DFT results

compound, symmetry, system, functional, remark, result
orthorhombic GdScS3, No. 62, -, PBE+U, -, highest spin moment of any atom 6.860 Bohr magnetons
orthorhombic Ca2CoGaO5, No. 46, -, r2SCAN, -, highest spin moment of any atom 2.880 Bohr magnetons
triclinic Mn2SbVO6, No. 2, -, r2SCAN, -, highest spin moment of any atom 4.510 Bohr magnetons
ZnFeSe2, P-4m2, +2% uniaxial strain along [001], rev-vdW-DF2, -, highest spin moment of any atom 2.833 Bohr magnetons; ΔE vs. the undeformed cell 0.527 meV atom⁻¹; uniaxial normal stress (compression negative) 0.415 GPa
CoI2, -, "freestanding sheet, in the FeI2 lattice", r2SCAN, -, highest spin moment of any atom 2.509 Bohr magnetons
triclinic MgTiCrO5, No. 2, -, r2SCAN, -, highest spin moment of any atom 1.960 Bohr magnetons
Sr2HfMnO6, P4/mmm, -, PW91, not the ground state, highest spin moment of any atom 2.732 Bohr magnetons
Pb2FeMoO6, C2/m, -, PBE+U, -, highest spin moment of any atom 4.300 Bohr magnetons
trigonal LiCoGaF6, No. 150, -, PBE+U, -, highest spin moment of any atom 2.810 Bohr magnetons
tetragonal CaCr4Zn8, No. 139, -, PBE, -, highest spin moment of any atom 2.500 Bohr magnetons
tetragonal CrPO5, No. 85, -, r2SCAN, -, highest spin moment of any atom 1.123 Bohr magnetons
rhombohedral CaCr4S8, No. 166, antiferromagnetic order between adjacent (10-10) planes, HSEsol, -, highest spin moment of any atom 2.871 Bohr magnetons
tetragonal Cr2AlO4, No. 141, -, HSEsol, -, highest spin moment of any atom 2.834 Bohr magnetons
monoclinic Sc2CoGe2, No. 12, -, PBE, -, highest spin moment of any atom 0.000 Bohr magnetons
La2RuAlO6, P4/mmm, -, r2SCAN+rVV10, doubtful, highest spin moment of any atom 0.753 Bohr magnetons
orthorhombic Na3Li2CoO4, No. 31, -, PBE+U, -, highest spin moment of any atom 2.950 Bohr magnetons